| crystal | symmetry | system | experimental value | functional | remark | net magnetic moment μ [μB per atom] |
|---|---|---|---|---|---|---|
| NbMnSi | P-62m | +3% biaxial strain in the (0001) plane | - | WC | - | 0.2 |
| TiVCl6 | P-31m | +0.8% uniaxial strain along [0001] | - | vdW-DF-cx | - | 0.3 |
| SrMnFeF7 | C2 | - | - | r2SCAN | - | 0.0 |
| MnFeAs | P-62m | - | - | PBE | - | 1.5 |
| Fe5Co2Ni3 | P2/m | +1% uniaxial strain along [010] | - | PBEsol | - | 1.8 |
| Mn3Al | I4/mmm | - | - | revPBE | - | 0.4 |
| L12 Fe3Pt | Pm-3m | at 3 GPa | Fe3Pt (Cu3Au (L1_2) type, ordered, Pm-3m) at ambient pressure: saturation moment per atom 2.2 μB (extrapolated to 0 K, magnetization) | RPBE | - | 2.1 |
| Mn2SeSO8 | Amm2 | +2% biaxial strain in the (001) plane | - | r2SCAN | - | 0.8 |
| Mn4HgPb | P-6m2 | -2.4% biaxial strain in the (10-10) plane | - | LDA | - | 0.1 |
| Ca2CoCrO5 | Cc | - | - | PBE+U | - | 0.0 |
| VSnSe4 | - | sheet | - | PBE | - | 0.1 |
| TiTa3O8 | P2/m | - | - | HSE06 | - | 0.1 |
| MnP4 | I4/mmm | started as I4/mmm | - | PBEsol | not the ground state | 0.3 |
| PbGeMo2Te6 | R3 | +1% biaxial strain in the (0001) plane | - | rev-vdW-DF2 | - | 0.4 |
| RbCr2O6 | Fd-3m | - | - | PBE | - | 0.1 |
| CoPdNi | P3m1 | +3% biaxial strain in the (11-20) plane, other dimensions held | - | PBEsol | - | 0.9 |
| L21 ZnCo2Ge | - | - | - | PW91 | - | 0.1 |
| CoZnSiO4 | Imma | +2% biaxial strain in the (100) plane | - | PBEsol | - | 0.0 |
| Y3Mn4Si4 | Immm | - | - | PBE | - | 0.0 |
| W3ReSe8 | P-6m2 | +1.6% uniaxial strain along [11-20] | - | optB86b-vdW | - | 0.0 |
| TiTaCo8Cu2 | R3m | -3% uniaxial strain along [0001], other dimensions held | - | vdW-DF-C09 | doubtful | 0.4 |
| ZrTaCoSi2 | I-4m2 | -3% biaxial strain in the (001) plane | - | WC | - | 0.3 |
| CaCu5-type LaNi5 | P6/mmm | -0.5% biaxial strain in the (0001) plane | - | LDA | - | 0.2 |
| CuFeGe2O6 | C222 | - | - | PBE+U | - | 0.5 |
| Cu2NiSe3 | P-6m2 | at 4.5 GPa | - | rVV10 | doubtful | 0.1 |
| MnNiAlO4 | Imma | - | - | r2SCAN | - | 0.9 |
| Mn3Co3Ga2 | P-4m2 | - | - | PBE | - | 1.3 |
| MnRuCo2Pt2Ni2 | P4/mmm | -3.6% biaxial strain in the (001) plane, other dimensions held | - | PBE | - | 1.0 |
| NdVO3 | Pm-3m | - | - | LDA | - | 0.7 |
| CsCrF3 | C2/m | - | - | PBEsol | - | 0.8 |
| Bi2CoAlO6 | Pmm2 | -2.4% biaxial strain in the (001) plane | - | LDA+U | not the ground state | 0.4 |
| MnCo | P4/mmm | -3% biaxial strain in the (110) plane | - | LDA (VWN) | - | 0.3 |